single S atom inserted into amorphous Ta₂N, in one cell, at the most stable site, with nearby atoms Ta 2.38, Ta 2.39, Ta 2.41, Ta 2.47, Ta 2.53, Ta 2.62, Ta 2.93 Å away, without zero-point energy
functional: PBEsol on rescaled r2SCAN geometries
remark: not checked against measurements; a most stable site has a host atom moved to another place, and a lower one may have been missed; a learned potential made the glass
solution energy per atom at the most stable site relative to triplet S₂ gas: -2.77 eV

an extra N atom in amorphous Ta50N32O18, in one cell, at the most stable site, with nearby atoms Ta 2.12, Ta 2.16, Ta 2.17, Ta 2.23, Ta 2.35 Å away, without zero-point energy
functional: r2SCAN meta-GGA
remark: not checked against measurements; a most stable site has a host atom moved to another place, and a lower one may have been missed; a learned potential made the glass
energy change per atom on dissolving from N₂ gas into the most stable site: -2.27 eV